## sinoite (Si<sub>2</sub>N<sub>2</sub>O), antimony at the silicon position, M<sub>tot</sub> = 1 μ_B at q = -2, M<sub>tot</sub> = 0 μ_B at q = -3, metastable state at q = -3
DD-r²SCAN results
remark: one charge is never the lowest (negative U); the same atoms are lower as another defect; such values missed their lab check
Franck–Condon shift d<sub>FC</sub> in charge state -2, from the geometry of charge state -3: 1.36 eV
HR factor, q = -2, starting at the q = -3 geometry: 34
effective vibrational energy ħΩ of the charge -2 state along the -2/-3 configuration coordinate: 35 meV
Franck–Condon shift d<sub>FC</sub> in charge state -3, from the geometry of charge state -2: 1.44 eV
HR factor, q = -3, starting at the q = -2 geometry: 38
effective vibrational energy ħΩ of the charge -3 state along the -2/-3 configuration coordinate: 33 meV

## amorphous SiO2 with 4.1 OH per nm², those unreacted O-H bonds that were held in place (3 per cell) around the step O-H* + Si(nPr)(OMe)3 → O-Si(nPr)(OMe)2* + MeOH, 1.5 nm² cell
finite-field PBEsol results
remark: not checked against measurements; one small patch, and a learned potential made the glass; another conformer than in r2SCAN+rVV10; each bond is taken as a local mode
total IR intensity of their stretching modes before the reaction step (electric field normal to the surface): 24 km/mol

## interstitial O near the interface of amorphous ZrO2 on amorphous Al2O3, 3.2 Å into the amorphous ZrO2 from interface 2, bonded to 2 O at charge +2, bonded to 3 Zr at charge -2
HISS results
remark: one site in one model; shallow levels aren't counted; its depth differs with its charge
stable charge state q at E<sub>F</sub> = E<sub>V</sub> (amorphous ZrO<sub>2</sub>): 2 e
defect charge state with the Fermi level at the conduction band edge of amorphous ZrO<sub>2</sub>: -2 e

## w-AlN, nitrogen monovacancy adjacent to zinc at the aluminum position, total magnetic moment 1 μB for q = +1 and 0 μB for q = 0
r2SCAN meta-GGA results
mass-weighted displacement ΔQ between charge states +1 and 0: 2.94 amu^½ Å
largest single-atom relaxation between charge states +1 and 0: 0.30 angstrom

## bare Nb(110) following iodine adsorption, 13.0 × 10¹⁴ cm⁻² I added, 0.92 nm² surface cell
RPBE//r²SCAN+rVV10 results
remark: a rebuilt layer, which a real surface needn't reach; r2SCAN+rVV10 missed its lab check on level shifts
work function: 4.68 eV
work function change relative to the unmodified surface: 0.30 eV

## rock-salt MgO supercell with 1 of its 16 Mg atoms replaced by Zn, stress-free, space group Im-3m, pseudocubic axes a ≤ b ≤ c, single domain at 0 K and fixed strain
DFT (PBEsol) results
remark: the same calculation in r2SCAN+rVV10 missed its lab check; r2SCAN+rVV10 misses the rise in permittivity seen in real (Be,Mg)O films
mean static relative permittivity: 10.7
static k-value in the a direction: 10.7
static relative permittivity along the b axis: 10.7
c-axis static dielectric constant: 10.7

## GaN(10-10) with one NH<sub>2</sub> on each top Ga and one H on each top N, with adsorbed O<sub>3</sub>, coverage 1.01 per nm², reacted: split into NOH2 (with NH2 from the surface, unbound) and O2 (on Ga), 1 O-O bond opened
rev-vdW-DF2//r²SCAN+rVV10 results
remark: not checked against measurements; other products may be lower
reactive adsorption energy from the gas (negative if exothermic): -1.54 eV

## In-Zn-O in the amorphous phase (In:Zn at. ratio 5:1), O atom (bonded to 3 In and 1 Zn; 1.63 Å from the defect) at an O vacancy holding two H (charge 0; as two H on metals; the missing O was bonded to 3 In; nearest metals In at 1.8 Å, In at 2.3 Å, In at 2.4 Å, In at 3.1 Å and In at 3.3 Å)
LAK on r²SCAN geometries results
remark: such values missed their lab check; a learned potential made the glass
¹⁷O QCC (C_Q): -2.23 MHz